Simulation summary

Task: estimate the DFT (PBE) result for MgTl2As2 [R-3m].
Answer: V/N 28 A^3/atom

Q: What does DFT (PBE) give for ScF3 [R-3c]?
A: The D_calc is 2.515 g/cm³, the mean NN distance is 2.035 Å, the a is 5.751 Å, the unit cell dimension c is 14.10 Å and the mean Sc-site bond distance (CN = 6) is 2.035 Å.
Experimentally, it has a density of 2.62 g/cm³.

Task: estimate the PET-MAD-S 1.6 (machine-learned potential) result for NbTaGa6 [C2/m].
Answer: formation energy -0.3 eV atom⁻¹

Task: estimate the MACE-MPA-0 (machine-learned potential) result for Cu2NiCo [#25].
Answer: formation energy 0.0 eV atom⁻¹